Simulation summary

ZnF<sub>2</sub>(110) surface with one added formula unit of ZnF<sub>2</sub>, added Zn atom (originally bonded to 5 F) carrying 2 CH3 (the surface has 2 F fewer), surface area of 1.65 nm² per cell; r²SCAN+rVV10 (remark: a state may be metastable); Bader charge of the Zn atom 0.91 e; total Bader charge of the ligands -0.69 e; outward displacement of the Zn atom 0.37 Å; number of the Zn atom's remaining bonds to the surface 0.0
F-terminated wurtzite ZnO(10-10) with 11.9 F/nm², top Zn atom (originally bonded to 4 F and 1 O) carrying 1 CH3CN, surface area of 1.34 nm² per cell; r²SCAN+rVV10 (remark: the surface is metastable, as it has a lower form); Bader charge of the Zn atom 1.47 e; total Bader charge of the ligands 0.09 e; outward displacement of the Zn atom 0.21 Å; length of the Zn atom's shortest bond to the surface 1.96 Å; number of the Zn atom's remaining bonds to the surface 4
3C-SiC (space group No. 216), zinc at an interstitial site; r2SCAN meta-GGA; Bader charge of the Zn atom (defect charge +2) 0.86 e